MACE-MPA-0 (machine-learned potential) gives the ordered Cd0.6Zn0.4Se0.2Te0.8(010) surface (#44) (8.8 Å slab) a γ_surf of 0.18 J m-2.